antifluorite lithium oxide, Mn incorporated on the Li sublattice (Mn_Li), 1-in-32 replacement / r2SCAN meta-GGA / cell length a: 4.611 Å / average distance from the dopant site to its 4 nearest neighbors: 2.087 Å / volume change per atom: 2.534 %
tetragonal SnGeO2 (P4/nmm, No. 129) / r²SCAN+rVV10 / cell length a: 3.678 Å / c lattice constant: 9.099 Å